Q: What does r2SCAN-D4//ωB97X-D3(BJ) give for the product complex of the gas-phase ligand exchange Mo((CH3)3CN)2(N(CH3)2)2 + BH3 → MoH((CH3)3CN)2(N(CH3)2) + BH2N(CH3)2 (singlet) (remark: not checked against measurements)?
A: The 298 K enthalpy referenced to the isolated reactants is -201.0 kJ/mol.

Q: What does RPBE-D3//r2SCAN+rVV10 give for GaMe3 adsorbed on bare Si(111), with adatoms and rest atoms (2×2) (coverage 0.65 per nm², intact) (remark: the same calculation in r2SCAN+rVV10 missed its lab check; at best metastable, as a reacted form is lower in r2SCAN+rVV10)?
A: The adsorption energy (negative if bound) is -0.79 eV.

Task: estimate the DD-r2SCAN result for substitutional Au on the Ti site (AuTi) in rutile titanium dioxide (space group No. 136) (net spin 1 μB at charge 0 and 0 μB at charge -1, in a metastable form at charge 0 and -1) (remark: one charge is never the lowest (negative U); depends on the cell's size; a lower state was found).
Answer: transition level ε(0/1−) measured from the VBM 1.54 eV and transition level ε(0/1−) measured down from the CBM 1.93 eV

Q: What does RPBE//rev-vdW-DF2 give for the reaction CoCp2(g) + 2 SiHCl3(g) + H2(g) → CoSi(s) + SiCl4(g) + 2 CpH(g) + 2 HCl(g) (remark: this method missed its lab check, putting depositions too far uphill)?
A: The reaction energy (electronic) is -0.13 eV, the Gibbs reaction energy at 200 °C, all gases at 1 bar each is -0.63 eV, the Gibbs reaction energy at 300 °C, all gases at 1 bar each is -0.75 eV and the Gibbs reaction energy at 400 °C, all gases at 1 bar each is -0.87 eV.

Q: What does transition-state theory on r2SCAN+rVV10 give for an isolated Mo adatom on Ta(110) under 1.5% biaxial tensile strain (remark: not checked against measurements)?
A: The adatom hop rate per path along the easy diffusion direction at 25 °C is 9.5 s⁻¹, the adatom hop rate per path along the easy diffusion direction at 100 °C is 1900 s⁻¹ and the adatom hop rate per path along the easy diffusion direction at 250 °C is 830000 s⁻¹.

Task: estimate the r2SCAN ΔSCF on HSE06 geometries result for an N atom (bonded to 4 Ga at 1.87 to 1.97 Å; 3.1 Å from the defect's centre; 1.7 Å into the GaN from the interface at the Ga face (0001) of GaN) at an N vacancy with added F (charge +2; 1.3 Å into the GaN from the interface at the Ga face (0001) of GaN) in a stack of Al2O3 on GaN(0001) (remark: atoms' shifts narrowly missed their lab check; one small model of the interface; the glass has partly ordered).
Answer: ΔBE (N 1s, same atom, with defect minus without) 0.95 eV

Q: What does r2SCAN ΔSCF give for an O atom (of a hydroxyl; neighbours In at 2.21 Å (which has 5 O), In at 2.22 Å (4 O); H at 0.987 Å; 0.99 Å from the defect) at interstitial H (charge -1; as a hydroxyl; nearest metals In at 2.5 Å, In at 2.6 Å, In at 2.8 Å, In at 3.0 Å and In at 3.3 Å) in amorphous In-Ga oxide (In:Ga = 3:1) (remark: a learned potential made the glass; it may ionize in a larger cell; metals trap two of the electrons, and in HSE06 such forms are almost never as stable as charge +1; without the cell's charged background, about 0.2 eV higher per unit of positive charge)?
A: The EB(O 1s) − ⟨EB(O 1s, defect-free film)⟩ is 1.28 eV.

Task: estimate the LAK on r2SCAN geometries result for In₂O₃:Re (Ia-3, [Re] = 9.5×10²⁰ cm⁻³, 3.12% of In sites) (periodic array of neutral dopants, site beside 6 O, at the undoped r2SCAN lattice, site symmetry -3, no spin-orbit coupling) (remark: not checked against measurements).
Answer: impurity potential seen by electrons 1.21 eV from EC at a crystal momentum transfer of 0.62 Å⁻¹ (rms matrix element × V_cell) 25 eV Å³

Task: estimate the r²SCAN result for 4H-SiC (P63mc) at a substitutional Mg doping level of 7.6×10²⁰/cm³ (1.56% of C lattice sites) (periodic array of neutral dopants, site beside 4 Si (hexagonal), at the undoped r2SCAN lattice, site symmetry m, no spin-orbit coupling) (remark: not checked against measurements; another form is close in energy, and other methods may prefer it).
Answer: theoretical ⟨EIB⟩ − EV of the lowest minority-spin gap impurity band 1.51 eV, theoretical lowest minority-spin in-gap impurity band, lower edge relative to the valence band maximum 1.35 eV, theoretical lowest minority-spin in-gap IB top above the VBM 1.58 eV, occupancy of the lowest minority-spin impurity band in the band gap 100 %, fraction on Mg of the lowest minority-spin impurity band in the gap 1 % and projection of the lowest minority-spin in-gap impurity band onto the atoms adjacent to Mg 30 %

Task: estimate the r²SCAN result for an O vacancy near the interface of Al2SiO5 on GaN(0001) (1.1 Å into the amorphous Al2SiO5 from interface 2, the N face, (000-1), of GaN against Al2SiO5) (remark: one site in one model; shallow levels aren't counted; a lower structure may be missing).
Answer: energetically favoured charge state with EF at the top of the GaN valence band 2 e and stable charge state for the Fermi level at the GaN conduction band minimum 0.00 e

Q: What does r²SCAN give for an O atom (bonded to 2 In and 1 Zn; 1.62 Å from the defect) at interstitial H (charge -1; as a hydroxyl; nearest metals Zn at 2.2 Å, In at 2.4 Å, In at 2.6 Å, Zn at 2.7 Å and Zn at 2.8 Å) in amorphous mixed oxide of indium, gallium and zinc in the atomic proportions 2:1:3 (remark: not checked against measurements; a learned potential made the glass; it may ionize in a larger cell; metals trap two of the electrons, and in HSE06 such forms are almost never as stable as charge +1; without the cell's charged background, about 0.2 eV higher per unit of positive charge; with the core hole its sign may differ)?
A: The initial-state O 1s core-level shift (CLS) from the mean O binding energy in the defect-free film is -0.48 eV and the initial-state chemical shift of the O 1s XPS binding energy from the same atom's defect-free value is 0.04 eV.

Task: estimate the ωB97M-V//r2SCAN+rVV10 result for the etch step *ZnBr + HBr(g) → *ZnBr-Br + H (on 1 S), where Br is shared with Zn (HBr splitting its H-Br bond; once the site has reacted with 1 HBr) on clean ZnS(110) in the B3 (zinc-blende) structure (1.22 nm² cell) (remark: not checked against measurements; a higher saddle may lie on the way; the saddle covers only a later part of the step; the saddle covers only part of the step).
Answer: reverse activation barrier, Ea,rev 0.18 eV

Task: estimate the r2SCAN ΔSCF on r2SCAN+rVV10 geometries result for a Si atom (in Cl3Si; bonded to 3 Cl, and to Ge of the surface) of the adsorbed product of the step Ge-H* + SiCl4 → Ge-SiCl3* + HCl on H-covered Ge(100)-p(2×1) with all dimers doubly occupied (one H per dimer Ge) (coverage 0.78 per nm²) (remark: not checked against measurements; the product may have lower forms).
Answer: EB(Si 2p3/2) − EB(Si 2p3/2 of Si bonded to 4 Cl in gas-phase SiCl₄) -3.24 eV, initial-state contribution to the Si 2p3/2 core-level shift relative to Si bonded to 4 Cl in gas-phase SiCl₄ -1.06 eV and final-state term of ΔBE(Si 2p3/2) vs. gas-phase SiCl₄ (reference Si bonded to 4 Cl) -2.18 eV

Task: estimate the rev-vdW-DF2//r2SCAN+rVV10 result for the ligand transfer F* + AlH(CH3)2 → H* + AlF(CH3)2, which hands H to a top Al atom (originally bonded to 4 F and 2 O) on non-crystalline AlOF (1.39 nm² cell) (remark: not checked against measurements; one site of one small amorphous model; the ligand ends on another atom; the starting site has a lower form).
Answer: reaction energy from the most strongly bound state found to the separated products 1.92 eV

Q: What does r2SCAN ΔSCF on r2SCAN+rVV10 geometries give for a C atom (in C12H30HfN3; bonded to 2 H, N and C; one of 5 alike) of the adsorbed product of the step O-H* + Hf(NEt2)4 → O-Hf(NEt2)3* + HNEt2 on hydroxylated monoclinic HfO2(-111), with 2.3 terminal OH and 2.3 bridging OH per nm² (coverage 0.76 per nm²) (remark: not checked against measurements; the product may have lower forms)?
A: The core-level C 1s binding-energy shift (relative to C bonded to 2 H, N and C in gaseous Hf(NEt2)4, a mean over 8 such atoms) is -0.12 eV, the initial-state part of the C 1s shift (relative to C bonded to 2 H, N and C in gaseous Hf(NEt2)4, a mean over 8 such atoms) is 0.65 eV and the final-state (screening) part of the C 1s shift (relative to C bonded to 2 H, N and C in gaseous Hf(NEt2)4, a mean over 8 such atoms) is -0.77 eV.

Task: estimate the HSE06 result for the O–Zr complex (ON–ZrAl) in aluminum nitride (charge +1, spin 1/2, about Cs symmetry, nucleus: Zr with 4 N at 2.04 to 2.69 Å and 1 O at 2.20 Å, part of the defect and with the most spin) (remark: hardly checked against measurements for such a metal; the orbital term is left out, and may be large; the isotropic part lacks core polarization).
Answer: axial hyperfine parameter b of ⁹¹Zr (defined by A∥ = a + 2b) 21.1 MHz

Q: What does r2SCAN+rVV10 give for the reaction Si-O + H2 → Si-H + H-O of one molecule with one Si-O bond in non-crystalline La₂Si₂O₇ (lowest found in a search over such bonds) (remark: this method missed its lab check on reaction energies; a learned potential made the glass; the search is unsure in glasses with a metal)?
A: The energy of reaction from the separated gas molecule and glass, negative when energetically favored is 0.36 eV.

Task: estimate the BEEF-vdW on rescaled rev-vdW-DF2 geometries result for Ru(101̄0) with subsurface interstitial N (the most weakly bound atom of an adsorbed layer of 4.3 N atoms/nm² (3 per cell), with the others left on the surface, most stable site 2.15 to 4.3 Å deep) (remark: the same calculation in rev-vdW-DF2 missed its lab check on pure metals).
Answer: energy relative to the adsorbed state N* 2.41 eV

Q: What does DD-PBE0 on HSE06 geometries give for the Mg–vacancy complex (MgGa–VAs) in gallium arsenide (charge +1, spin 1/2, about C3v symmetry, nucleus: Ga with 4 As at 2.46 to 2.48 Å, 3.82 Å from the atom with the most spin, mean of 6 alike) (remark: this charge is never the stable one; not fully relaxed; the isotropic part lacks core polarization)?
A: The gallium-69 contact hyperfine constant is 34.7 MHz and the anisotropic part (A∥ − a_iso)/2 of the ⁶⁹Ga hyperfine interaction is 1.80 MHz.

Task: estimate the ωB97M-V//ωB97X-D3(BJ) result for the gas-phase oxidative addition Ru(CH3)Cp(CO) + HBr → RuH(CH3)CpBr(CO) (remark: this method missed its lab check on transition metals' reaction enthalpies; a species has a lower, rearranged form).
Answer: ΔH_rxn at 298 K -117.5 kJ/mol, ΔGr at 1 bar and 100 °C -56.1 kJ/mol, ΔGr at 1 bar and 200 °C -39.5 kJ/mol, ΔGr at 1 bar and 300 °C -23.0 kJ/mol and ΔGr at 1 bar and 400 °C -6.4 kJ/mol

Task: estimate the HSE06 on r2SCAN geometries result for an O atom (bonded to 1 In, 1 Ga and 2 Zn; 3.00 Å from the defect) at an O vacancy (charge 0; the missing O was bonded to 2 In and 1 Ga; nearest metals Zn at 1.5 Å, Ga at 1.8 Å, In at 2.2 Å, In at 2.4 Å and In at 3.7 Å) in amorphous mixed oxide of indium, gallium and zinc in the atomic proportions 1:2:1 (remark: such values missed their lab check; a learned potential made the glass).
Answer: electric quadrupole coupling constant C_Q of the O-17 nucleus 3.29 MHz

Q: What does r2SCAN on r2SCAN+rVV10 geometries give for a vacuum-separated ZrO₂ (101) slab containing 6 cation planes and constructed from the tetragonal structure (space group P42/nmc) (indexed on a 3.6 × 3.6 × 5.2 Å cell, with 2 H2O taken up on each face, doped with 1 Sr for Zr and 1 O vacancy per 45 Å² cell, dopants in the outermost cation layer) (remark: the same calculation in r2SCAN+rVV10 missed its lab check; includes a rearrangement of a face with the dopants in the middle)?
A: The energy of segregation from the centre of the film (negative if favourable) is -1.858 eV per Sr.

Q: What does HSE06 give for a Cl interstitial (Clᵢ) in 4H-silicon carbide (4H polytype, charge +1)?
A: The smallest eigenvalue of the on-site force-constant matrix of Cl is 5.8 eV/Å², the on-site IFC of Cl (intermediate axis) is 19.5 eV/Å² and the maximum principal value of the onsite force-constant tensor Φii of the chlorine atom is 53.4 eV/Å².

Q: What does r2SCAN+rVV10 give for the reaction Si-O + CH3OH → Si-OCH3 + H-O of one molecule with one Si-O bond in non-crystalline Zn₂SiO₄ (at one 1.66 Å bond picked as typical, with the attacked Si bonded to 4 O, and the leaving O to 2 Si and 1 Zn at angles of 120° and 121° to the bond, with the molecule beside it, before it reacts) (remark: a learned potential made the glass; other bonds change too)?
A: The Bader charge on the attacked Si atom is 3.22 e, the net Bader charge on the departing O is -1.63 e, the q_Bader(O of the molecule) is -1.26 e and the Bader charge of the transferred hydrogen is 0.65 e.

Task: estimate the G0W0@ωB97X-D3(BJ)//ωB97X-D3(BJ) result for gaseous Sn(iPr)(NMe2)2 (name: bis(dimethylamido)(isopropyl)tin) (remark: not checked against measurements).
Answer: binding energy of occupied level 13, counted from the highest, with levels of like energy grouped 13.4 eV, binding energy of occupied level 14, counted from the highest, with levels of like energy grouped 13.6 eV, binding energy of occupied level 15, counted from the highest, with levels of like energy grouped 13.9 eV, binding energy of occupied level 16, counted from the highest, with levels of like energy grouped 14.7 eV, binding energy of occupied level 17, counted from the highest, with levels of like energy grouped 14.8 eV and binding energy of occupied level 18, counted from the highest, with levels of like energy grouped 15.1 eV

Task: estimate the r2SCAN with HSE06 band edges + a hydrogenic model with r2SCAN's band mass result for substitutional Se on the P site (SeP) in zinc-blende boron phosphide (space group No. 216) (in the growth that favours it most, with chemical potentials relative to the elements of -0.21 eV for Se and -0.7 eV for P) (remark: not checked against measurements).
Answer: formation energy E_f of the defect with charge 0 for a Fermi level at the top of the valence band 2.29 eV

Q: What does HSE06 give for Sc on Zr's site next to a vacancy of O in monoclinic ZrO2 (space group P21/c) (charge +2, spin 1/2, on the O site with 3 Zr at a mean 2.09 Å, about C1 symmetry, nucleus: Zr with 7 O at 2.05 to 2.36 Å, 2.36 Å from the atom with the most spin)?
A: The e²qQ/h (⁹¹Zr) is -38.2 MHz, the η_EFG is 0.48, the net unpaired spin inside the atomic Voronoi polyhedron is -0.009 electrons, the local s-channel spin population (PAW-sphere projection) is -0.002 electrons and the atomic d spin population ρd (PAW sphere) is -0.007 electrons.

Task: estimate the HSE06 result for substitutional Te on the O site (TeO) in cubic indium oxide (net spin 1 μB at charge +1 and 0 μB at charge 0) (remark: one charge is never the lowest (negative U)).
Answer: mass-weighted atomic displacement between the relaxed +1 and 0 charge states 6.00 amu^½ Å and max. atomic displacement, +1/0 0.36 Å

Q: What does r2SCAN+rVV10 give for the band of the O-H stretch of OH bonded to Hf (the highest in wavenumber of 3 such; one mode per cell) at the reacting site before the step Hf-O-H* + SiH(NMe2)3 → Hf-O-SiH(NMe2)2* + HNMe2 (earlier: HfCl4 binds at O-H and loses Cl as HCl, then H2O replaces the grafted group's Cl with OH, releasing HCl (three times)) on OH-terminated α-cristobalite SiO₂(101) with 4.9 single Si-OH groups per nm² (1.6 nm² cell)?
A: The average length of the stretching bonds is 0.954 Å and the Cartesian spring constant between the bonded atoms along the internuclear axis is 53.3 eV/Å².

Q: What does HSE06 on r2SCAN geometries give for a Ga atom (bonded to 4 O at 1.82 to 1.87 Å) (the lower in coupling of 2 such) in amorphous Ga₂O₃ (a-Ga₂O₃) (defect-free, quenched sample 5) (remark: such values missed their lab check; a learned potential made the glass)?
A: The ⁷¹Ga NMR quadrupolar coupling parameter C_Q is 7.9 MHz.

Task: estimate the LC-ωPBE-D3(BJ)/SMD//B3LYP-D4 result for the aqueous cleavage of the Ti-N bond of Ti(OH)3-NHTi(OH)3 (a cluster model of the oxidised surface of a nitride of Ti) by oxalic acid (3 further explicit waters, etchant at 1 mol/L, a path on which the metal first binds the new group) (remark: this method missed its lab check; the metal has fewer neighbors than in many solids, so may react far more easily than its film; the metal may hold too few waters; ωB97M-V's barriers on metals are below measured ones; forms with a further bridge, which can be much lower, were left out).
Answer: Δ‡G at 25 °C (greatest increase from the reactants or any preceding local minimum) 34.5 kJ/mol and base-10 logarithm of the per-bond Eyring rate in s⁻¹ at 25 °C and an etchant concentration of 1 mol L⁻¹ 6.8

Task: estimate the RPBE on r2SCAN geometries result for lithium in place of an tungsten atom in amorphous W₃₉Si₂₃N₃₈ (mean over sites) (remark: not checked against measurements; a learned potential made the glass; sites were chosen for an easy hop of the host's atom).
Answer: hopping barrier to a neighbouring vacant W site 0.23 eV